compound & space group & functional & remark & ΔH$_f$ [eV per atom] \\
\hline
Sc$_2$Hf$_2$Pd$_9$Pt$_3$ & I4/mmm & DFT (r2SCAN) & - & -0.99 \\
PtIrCu2Al6 & P3m1 & vdW-DF-cx & doubtful: it includes the strain energy of another functional's geometry & -0.53 \\
Y2Pt3PdAl2 & P3m1 & DFT (r2SCAN) & - & -1.22 \\
TiZrSnSe$_6$ & P312 & vdW-DF-cx & doubtful: it includes the strain energy of another functional's geometry & -0.94 \\
Ag$_5$CoSn$_2$ & R3m & PET-OMat-S (machine-learned potential) & - & 0.11 \\
GaAlO$_3$ & Cmcm & DFT (PBEsol) & - & -2.25 \\
U2Pt2In & P4/mbm & DFT (PBEsol) & not the ground state & -0.40 \\
Ba$_3$Ag$_2$Bi$_4$ & C2/m & hybrid DFT (HSE06) & - & -0.71 \\
CoInSn & F$\bar{4}$3m & RPA@r²SCAN & - & 0.00 \\
Ga$_6$N$_3$P$_2$As & Pmm2 & DFT (r2SCAN) & - & -0.34 \\
Ba$_3$ScPt$_4$ & P4/mmm & mBEEF & doubtful: it includes the strain energy of another functional's geometry & -0.77 \\
Cd3MgS2Se2 & Cmmm & DFT (r2SCAN) & - & -0.87 \\
In$_3$As$_2$Sb & Immm & PET-OMAD-S (machine-learned potential) & - & -0.03 \\
AgIn2Bi & R3m & SevenNet-0 (machine-learned potential) & - & 0.01 \\
La8In6AlTl & Fmm2 & TM & doubtful: it includes the strain energy of another functional's geometry & -0.46 \\
Ba2SrS3 & P-3m1 & DFT (PBEsol) & - & -2.15 \\
Sc$_2$Ni$_2$Ge$_3$ & Cmcm & DFT (PBEsol) & - & -0.76 \\
Hf$_3$GeO & Cmcm & DFT (r2SCAN) & - & -1.50 \\
Mg$_2$CdHg$_2$Te$_5$ & C222 & DFT (PBEsol) & - & -0.46 \\
ZrMoSnS$_6$ & P3m1 & DFT (LDA) & doubtful: it includes the strain energy of another functional's geometry & -1.00 \\
Sr$_5$Bi$_2$OSe & P4/mmm & MACE-MPA-0 (machine-learned potential) & - & -1.59 \\
Y3O & R-3c & DFT (r2SCAN) & - & -1.55 \\
Rh$_2$Cd$_3$ & P$\bar{3}$m1 & hybrid DFT (HSE06) & - & -0.14 \\
LaAuSnS$_3$ & Cmcm & DFT (PBEsol) & - & -1.03 \\